DFT results

- K2CdN12 (space group C2/m), neutral K vacancy, 45-atom cell: HSE06 theoretical largest energy gap near the Fermi level 4.024 eV, theoretical energy separation between the highest filled and lowest empty states 0.000 eV, largest atomic spin magnetic moment 0.045 μ_B